Computed values

Within DFT-r2SCAN, C at the Σ5 (310)[001] symmetric tilt grain boundary in fcc Cu (interstitial, 4.95 solute atoms per nm²) is found to have a shortest C-Cu distance of 1.82 Å, a Bader charge of the C solute of -1.08 e and an expansion normal to the boundary, relative to the clean one of 0.28 Å.